Computed values

* AgCuIn$_{2}$ (P-6m2): PBEsol C$_{13}$ 64.55 GPa, C$_{33}$ 153.3 GPa, C$_{44}$ 24.77 GPa, unscreened plasma energy averaged over polarisation directions 7.963 eV, ħω_p,ab 8.137 eV, Drude ħω_p (c-axis component) 7.605 eV
* ordered AlP$_{0.25}$As$_{0.75}$ (P-4m2): PBEsol C$_{13}$ 57.32 GPa, C$_{33}$ 112.1 GPa, C$_{44}$ 53.04 GPa, polycrystalline Poisson's ratio ν (Hill average) 0.271, Vickers hardness H$_{V}$ from an empirical formula 6.177 GPa, speed of sound (longitudinal, polycrystalline) 6.203 km s⁻¹
* Be$_{3}$Cd$_{3}$S$_{5}$Se (P3m1): PBEsol C$_{13}$ 47.85 GPa, C$_{33}$ 160.5 GPa, C$_{44}$ 22.79 GPa, polycrystalline Poisson's ratio ν (Hill average) 0.326, speed of sound (longitudinal, polycrystalline) 4.987 km s⁻¹, transverse acoustic velocity v$_{T}$ in polycrystalline form 2.533 km s⁻¹
* O$_{6}$Sb$_{2}$Sn (R3): PBE+D3(BJ) C$_{13}$ 7.22 GPa, C$_{33}$ 137.0 GPa, C$_{44}$ 25.26 GPa, polycrystalline Poisson's ratio ν (Hill average) 0.336, speed of sound (longitudinal, polycrystalline) 3.525 km s⁻¹, transverse acoustic velocity v$_{T}$ in polycrystalline form 1.750 km s⁻¹
* AlGaInP$_{3}$ (P3m1): PBE C$_{13}$ 36.13 GPa, C$_{33}$ 146.2 GPa, C$_{44}$ 36.13 GPa, polycrystalline Poisson's ratio ν (Hill average) 0.258, Vickers hardness H$_{V}$ from an empirical formula 6.221 GPa, speed of sound (longitudinal, polycrystalline) 5.828 km s⁻¹
* Mg3P2 (P-3m1): r2SCAN+D3(BJ) C$_{13}$ 33.18 GPa, C$_{33}$ 116.3 GPa, C$_{44}$ 36.39 GPa, polycrystalline Poisson's ratio ν (Hill average) 0.290, speed of sound (longitudinal, polycrystalline) 6.960 km s⁻¹, transverse acoustic velocity v$_{T}$ in polycrystalline form 3.788 km s⁻¹
* Ga$_{2}$Y (P6/mmm): PBEsol C$_{13}$ 45.48 GPa, C$_{44}$ 62.57 GPa, polycrystalline Poisson's ratio ν (Hill average) 0.208, speed of sound (longitudinal, polycrystalline) 5.057 km s⁻¹, transverse acoustic velocity v$_{T}$ in polycrystalline form 3.070 km s⁻¹, Debye characteristic temperature from elastic data 370.7 K
* Al$_{3}$As$_{2}$P (P3m1): PBEsol C$_{13}$ 40.77 GPa, C$_{33}$ 149.2 GPa, C$_{44}$ 36.45 GPa, polycrystalline Poisson's ratio ν (Hill average) 0.272, Vickers hardness H$_{V}$ from an empirical formula 6.256 GPa, speed of sound (longitudinal, polycrystalline) 6.344 km s⁻¹
* ordered In$_{0.25}$Ga$_{0.75}$Se (P3m1): PBE+D3(BJ) C$_{13}$ 11.70 GPa, C$_{33}$ 36.53 GPa, C$_{44}$ 10.16 GPa, polycrystalline Poisson's ratio ν (Hill average) 0.251
* In3GaSe3S (P3m1): PBE+D3(BJ) C$_{13}$ 12.35 GPa, C$_{33}$ 36.94 GPa, C$_{44}$ 10.34 GPa, polycrystalline Poisson's ratio ν (Hill average) 0.264
* CNb$_{2}$O (P3m1): PBE C$_{13}$ 149.2 GPa, C$_{33}$ 408.4 GPa, C$_{44}$ 48.87 GPa, unscreened plasma energy averaged over polarisation directions 2.040 eV, ħω_p,ab 2.218 eV, Drude ħω_p (c-axis component) 1.626 eV
* Al$_{2}$As$_{2}$GaP (I-4m2): PBE+D3(BJ) C$_{13}$ 57.81 GPa, C$_{33}$ 113.2 GPa, C$_{44}$ 55.46 GPa, polycrystalline Poisson's ratio ν (Hill average) 0.266, Vickers hardness H$_{V}$ from an empirical formula 6.470 GPa, speed of sound (longitudinal, polycrystalline) 5.927 km s⁻¹
* 1T-TiSSe (P3m1): optB88-vdW C$_{13}$ 13.17 GPa, C$_{33}$ 43.79 GPa, C$_{44}$ 12.21 GPa
* GaNaS$_{2}$ (I4/mcm): PBEsol C$_{13}$ 10.83 GPa, C$_{33}$ 133.1 GPa, C$_{44}$ 14.03 GPa, polycrystalline Poisson's ratio ν (Hill average) 0.283, speed of sound (longitudinal, polycrystalline) 4.286 km s⁻¹, transverse acoustic velocity v$_{T}$ in polycrystalline form 2.357 km s⁻¹
* LaPtSb (P-6m2): PBEsol C$_{13}$ 54.91 GPa, C$_{33}$ 103.3 GPa, C$_{44}$ 38.28 GPa, polycrystalline Poisson's ratio ν (Hill average) 0.351, speed of sound (longitudinal, polycrystalline) 3.697 km s⁻¹, transverse acoustic velocity v$_{T}$ in polycrystalline form 1.773 km s⁻¹
* ordered ZnSe$_{0.5}$Te$_{0.5}$ (P3m1): PBE C$_{13}$ 26.19 GPa, C$_{33}$ 95.86 GPa, C$_{44}$ 19.76 GPa, polycrystalline Poisson's ratio ν (Hill average) 0.290, speed of sound (longitudinal, polycrystalline) 3.878 km s⁻¹, transverse acoustic velocity v$_{T}$ in polycrystalline form 2.108 km s⁻¹